Calculated properties

[PBE] (0 1 0)-oriented GaAlAsSb surface [Cm], slab thickness = 6.3 Å: VBM depth below vacuum = 5.14 eV